First-principles data

- Ce2Os3Si (R-3m): r2SCAN V/N 17.6 Å^3/atom
- KCa<sub>6</sub>O<sub>6</sub>(O<sub>2</sub>) (#14): r2SCAN (remark: the magnetic order is undecided) magnetization M 0.07 μB per atom
- ordered Ba<sub>0.75</sub>Sr<sub>2.25</sub>BiBr<sub>3</sub> (#47), (120)-oriented surface: r2SCAN γ<sub>surf</sub> 0.28 J/m2
- InGaTeO6 (P-31c), (10-12) surface: r2SCAN VBM depth below vacuum 7.22 eV
- orthorhombic LiO<sub>2</sub>: r2SCANh heat of formation -0.97 eV atom⁻¹
- CuInZrS<sub>3</sub> (#63): r2SCAN+rVV10 incompressibility 46 GPa
- Ni<sub>2</sub>O<sub>3</sub> (#12): r2SCAN+U incompressibility 120 GPa
- Sc<sub>2</sub>Ru<sub>3</sub>RhAl<sub>4</sub> (#38): r2SCAN V/N 14.9 Å^3/atom
- CaP<sub>2</sub>O<sub>6</sub>N<sub>2</sub>H<sub>6</sub> (#14), (001)-oriented surface: r2SCAN+rVV10 γ<sub>surf</sub> 0.80 J/m2
- Ni<sub>26</sub>Bi<sub>15</sub>S<sub>16</sub> (#1), (001)-oriented surface: RPBE (remark: relaxed again to a volume 9% larger than its try's) RPBE-calculated hydrogen adsorption energy ΔE_H* -0.22 eV
- Dy<sub>6</sub>Ni<sub>16</sub>Al<sub>7</sub> (#225): r2SCAN incompressibility 124 GPa
- GeSb<sub>2</sub>Te<sub>4</sub> (#160): r2SCAN+rVV10 G 22 GPa, Young's modulus (Y) 53 GPa
- Lu(NH<sub>2</sub>)<sub>3</sub> (#167): HSE06 magnetization M 0.00 μB per atom
- Y<sub>5</sub>W<sub>6</sub>O<sub>26</sub> (#2): r2SCAN+U G 34 GPa, Young's modulus (Y) 89 GPa
- Li3CuF6 (Ia-3): r2SCAN+U incompressibility 62 GPa
- SnIrBr<sub>5</sub> (#12), (001)-oriented surface: r2SCAN γ<sub>surf</sub> 0.01 J/m2
- BaHfSeS<sub>2</sub> (#62): r2SCAN ρ 5.94 g cm⁻³, formation energy with respect to competing phases 29 meV per atom, atomization energy per atom 5.43 eV atom⁻¹
- TaZnCN (#156): HSE06 theoretical E<sub>gap</sub> 0.57 eV
- InGeAsS (#186): r2SCAN+rVV10 magnetization M 0.00 μB per atom
- Cd<sub>7</sub>P<sub>2</sub>O<sub>4</sub>S<sub>6</sub>F<sub>4</sub> (#81): r2SCAN+rVV10 incompressibility 41 GPa
- Gd<sub>8</sub>Hf<sub>8</sub>O<sub>27</sub> (#115): r2SCAN (remark: the magnetic order is undecided) magnetization M 0.00 μB per atom
- ordered In<sub>0.25</sub>Al<sub>0.75</sub>N (#31): HSE06 theoretical smallest valence-to-conduction band separation at the same k-point 3.98 eV, theoretical electronic band gap E<sub>g</sub> with SOC included 3.98 eV, ρ 4.56 g cm⁻³, formation energy with respect to competing phases 41 meV per atom
- Dy<sub>6</sub>Ni<sub>16</sub>Be<sub>7</sub> (#225): r2SCAN G 59 GPa, Young's modulus (Y) 151 GPa
- Ag<sub>6</sub>Ga<sub>7</sub>O<sub>14</sub> (#148): r2SCAN maximum local magnetic moment 0.07 μ_B, μ_0M_s 0.03 T, absolute DOS spin polarization at E<sub>F</sub> 13 %
- Tl<sub>2</sub>ZrSnS<sub>4</sub> (#15): r2SCAN+rVV10 magnetization M 0.00 μB per atom
- ZrBeSi (#194): r2SCAN magnetization M 0.00 μB per atom
- Cu<sub>16</sub>MnB<sub>15</sub>S<sub>32</sub> (#81): r2SCANh ρ 4.08 g cm⁻³
- Ca<sub>3</sub>Mg<sub>3</sub>Te<sub>2</sub>O<sub>12</sub> (#230): r2SCAN heat of formation -2.48 eV atom⁻¹
- Ni3Al4O9 (Cm): r2SCAN ρ 4.75 g cm⁻³, formation energy with respect to competing phases 37 meV per atom, atomization energy per atom 5.85 eV atom⁻¹
- Co<sub>2</sub>AlSi (#225): r2SCAN magnetization M 0.31 μB per atom
- HfBeGe (P63/mmc): r2SCAN mean energy for a set of vacant lattice sites 1.22 eV
- sudburyite (PdSb) (P63/mmc), (10-10) surface: r2SCAN E<sub>vac</sub> − E<sub>F</sub> 4.68 eV